amorphous InGaZnO4, In atom (with a share of the trapped electrons; neighbours O at 2.17, 2.18, 2.22 and 2.25 Å; nearest metal In at 2.94 Å; 3.19 Å from the defect) at interstitial H (charge -1; as a hydroxyl; nearest metals Zn at 2.2 Å, Ga at 2.2 Å, Ga at 2.6 Å, Zn at 2.8 Å and In at 3.1 Å) / r²SCAN ΔSCF (remark: not checked against measurements; a learned potential made the glass; metals trap two of the electrons, and in HSE06 such forms are almost never as stable as charge +1; includes a lasting rearrangement of the glass; without the cell's charged background, about 0.2 eV higher per unit of positive charge) / indium 3d core-level binding energy minus its mean value in the film without defects -0.07 eV